Computed values

Q: What does r²SCAN give for MoRh₅Pt₂ (Pbam)?
A: The interband ε_2 at 0.5 eV is 197, the interband ε_2 at 0.75 eV is 140, the interband ε_2 at 1 eV is 93, the interband ε_2 at 1.25 eV is 73, the interband ε_2 at 1.5 eV is 63 and the interband ε_2 at 2 eV is 43.

Task: estimate the r²SCAN result for InSiP₃ (Pnma).
Answer: splitting of the top two valence bands 0.19 eV

Q: What does r²SCAN give for Ca₂RhN₂ (C2/m)?
A: The magnetic moment per atom is 0.00 μB per atom.

Task: estimate the r²SCAN result for Y₂AuZn₃ (Fmmm).
Answer: plasma energy ħω_p 4.56 eV, r.m.s. Fermi speed 5.15 ×10⁵ m/s, interconnect figure of merit ρλ 13.4 ×10⁻¹⁶ Ω m², lowest Drude plasma frequency 4.22 eV, max. plasma freq. 5.07 eV and resistivity scaling figure of merit ρλ for the best axis 9.94 ×10⁻¹⁶ Ω m²

Task: estimate the r²SCAN result for Ba₅In₅O₁₂ (P1̄).
Answer: plasma energy ħω_p 1.75 eV, r.m.s. Fermi speed 5.07 ×10⁵ m/s, interconnect figure of merit ρλ 85.6 ×10⁻¹⁶ Ω m², lowest Drude plasma frequency 1.00 eV, max. plasma freq. 2.27 eV and resistivity scaling figure of merit ρλ for the best axis 55.9 ×10⁻¹⁶ Ω m²

Q: What does r²SCAN give for TiCuZnSn (Pmmm)?
A: The worst-axis ρ_0λ is 18.2 ×10⁻¹⁶ Ω m².

Q: What does r²SCAN give for TaNi2Ir (Cmcm)?
A: The average interband contribution to Im(ε) in the 800–2500 nm range is 41.

Task: estimate the r²SCAN result for SrAg₂TiF₈ (P2/m).
Answer: n(Ag 4d) per atom summed over filled states 9.9, barycentre of the filled part of the Ag 4d band referenced to the valence band edge E_v -1.02 eV, n(Ti 3d) per atom summed over filled states 1.7, barycentre of the filled part of the Ti 3d band referenced to the valence band edge E_v -5.84 eV, n(F 2p) per atom summed over filled states 5.6 and barycentre of the filled part of the F 2p band referenced to the valence band edge E_v -4.32 eV

Q: What does r2SCAN+rVV10 give for Ba₂Sr₃Sb₄ (P2₁/c)?
A: The elastic stiffness C44 is 23.6 GPa, the elastic stiffness C55 is 21.5 GPa, the elastic stiffness C66 is 22.1 GPa, the elastic stiffness C15 is 4.1 GPa, the elastic stiffness C25 is -0.6 GPa and the elastic stiffness C35 is 1.0 GPa.

Task: estimate the r2SCAN+rVV10 result for rocksalt lead polonide.
Answer: shear modulus of elasticity 25.2 GPa, Young's modulus (Y) 63.0 GPa, Poisson ratio 0.25, volumetric mass density 9.54 g/cm^3, bulk modulus under hydrostatic loading 42.1 GPa and universal anisotropic index 2.8
Experimentally, it has a density of 9.6 g/cm³ (halite).

Task: estimate the r2SCAN+U result for MgInVO₄ (P4₁).
Answer: heat of formation -2.43 eV per atom

Task: estimate the r²SCAN result for NaLi₅Sn₄ (R3m).
Answer: real relative permittivity (n² − k²) at 633 nm 7.8 and imaginary part of the dielectric function at 633 nm 14

Q: What does r2SCAN+rVV10 give for C₇H₆ClNO₄S (P1̄)?
A: The Pugh's ductility index (B/G) is 2.42, the v_l is 3.77 km s⁻¹, the transverse elastic wave velocity v_t is 1.95 km s⁻¹, the mean acoustic wave velocity is 2.18 km s⁻¹, the T_D is 295 K and the minimum lattice thermal conductivity is 0.88 W/m-K.

Q: What does r2SCAN+rVV10 give for Y3Te4 (I4/mmm)?
A: The n(Y 4d) per atom summed over filled states is 2.0, the n(Te 5s) per atom summed over filled states is 1.7, the barycentre of the filled part of the Te 5s band referenced to the Fermi energy is -11.97 eV, the n(Te 5p) per atom summed over filled states is 4.6 and the barycentre of the filled part of the Te 5p band referenced to the Fermi energy is -3.58 eV.

Q: What does r2SCAN+rVV10 give for Cs2RbAgCl5 (Cmc21)?
A: The Ag 4d partial density of states at the Fermi level per eV per Ag atom is 0.98 and the Cl 3p partial density of states at the Fermi level per eV per Cl atom is 0.42.

Task: estimate the r²SCAN result for Li6Rh2O7 (P-1).
Answer: n(Rh 4d) per atom summed over filled states 7.0, barycentre of the filled part of the Rh 4d band referenced to the valence band edge E_v -3.56 eV, n(O 2p) per atom summed over filled states 5.1 and barycentre of the filled part of the O 2p band referenced to the valence band edge E_v -3.58 eV

Q: What does r2SCAN+U shifted to the HSE06 gap give for Na3Tl3CoF8 (R-3m)?
A: The n_∞ is 1.81, the ε_∞ is 3.26, the index of refraction at 589 nm is 1.89, the long-wavelength birefringence is 0.135, the Δn(589 nm) is 0.201 and the direct absorption edge (α = 1 μm⁻¹) is 3.24 eV.

Q: What does r²SCAN give for YRh₂Sn (P6₃/mmc)?
A: The perceptual lightness L* is 80, the a* (CIELAB colour) is 0.00, the yellowness (b*) is 5 and the chroma in the CIE L*a*b* colour space is 5.

Task: estimate the r²SCAN result for FeRuIrAl (F4̄3m).
Answer: optical reflectivity R at 450 nm 62 %, optical reflectivity R at 550 nm 55 %, optical reflectivity R at 633 nm 54 % and optical reflectivity R at 650 nm 53 %

Task: estimate the r²SCAN result for MoFeP₂ (P6₃/mmc).
Answer: interband ε_2 at 0.5 eV 52, interband ε_2 at 0.75 eV 34, interband ε_2 at 1 eV 17, interband ε_2 at 1.25 eV 17, interband ε_2 at 1.5 eV 19 and interband ε_2 at 2 eV 16

Q: What does r²SCAN give for TaNi4Zn3 (P4/mmm)?
A: The DOS at E_F with SOC is 0.51 per eV per atom and the cohesion energy calculated with SO coupling is 4.01 eV per atom.

Task: estimate the r²SCAN result for Sc₉In₂Ga (P4/mmm).
Answer: saturation magnetisation μ_0M_s 0.25 T and spin polarisation P(E_F) 71 %

Q: What does r²SCAN give for Y₂NiZn₁₆ (R3m)?
A: The EFG V_zz (Ni) is -1.79 ×10²¹ V/m², the Ni-site field-gradient asymmetry parameter is 0.00, the magnitude of e²qQ/h at the Ni site is 7.00 MHz and the frequency of the uppermost Ni NQR line is 3.50 MHz.

Q: What does r²SCAN give for Ti₄WMn₅ (P4/mmm)?
A: The logarithmic derivative of the magnetic moment with respect to volume is 4.87 and the bulk modulus under hydrostatic loading is 153 GPa.

Task: estimate the r²SCAN result for V₂Fe₃Al₃ (Immm).
Answer: logarithmic derivative of the magnetic moment with respect to volume 2.34 and bulk modulus under hydrostatic loading 123 GPa

Q: What does r²SCAN give for GaAl₂As₃ (Cc)?
A: The average Bader volume of Ga is 16.5 Å^3, the average Bader volume of Al is 7.4 Å^3 and the average Bader volume of As is 35.3 Å^3.

Q: What does r²SCAN give for LaMgGa₂ (Pnma)?
A: The density of states at the Fermi energy is 0.43 per eV per atom.

Task: estimate the r²SCAN result for CuSeF₆ (P1̄).
Answer: magnetic moment per atom 0.00 μB per atom

Task: estimate the r2SCAN shifted to the HSE06 gap result for Sn₂GeSi (I4̄2d).
Answer: n_∞ 4.00, ε_∞ 16.0, index of refraction at 589 nm 4.76, long-wavelength birefringence 0.004, Δn(589 nm) 0.161 and direct absorption edge (α = 1 μm⁻¹) 0.71 eV

Q: What does r2SCAN+U give for LiVMoF₆ (P3̄1c)?
A: The electron density-of-states effective mass is 10 m_0, the effective density of states for electrons at T = 300 K is 8.2e+20 per cm³, the CB1–CB2 separation within the CBM spin channel is 0.00 eV, the ΔE from CBM to opposite-spin CBM is 0.07 eV, the effective mass of a hole (m*_h) is 21 m_0 and the hole density-of-states effective mass is 9.5 m_0.

Q: What does r2SCAN+rVV10 give for Na₃Tl₃SrI₈ (R3̄m)?
A: The average Na Bader charge is 0.87 e, the average Tl Bader charge is 0.60 e, the average Sr Bader charge is 1.54 e and the average I Bader charge is -0.74 e.

Q: What does r²SCAN give for CaCr2As2 (I4/mmm)?
A: The n(Cr 3d) per atom summed over filled states is 5.1, the barycentre of the filled part of the Cr 3d band referenced to the Fermi energy is -2.00 eV, the n(As 4s) per atom summed over filled states is 1.7, the barycentre of the filled part of the As 4s band referenced to the Fermi energy is -11.42 eV, the n(As 4p) per atom summed over filled states is 4.2 and the barycentre of the filled part of the As 4p band referenced to the Fermi energy is -3.48 eV.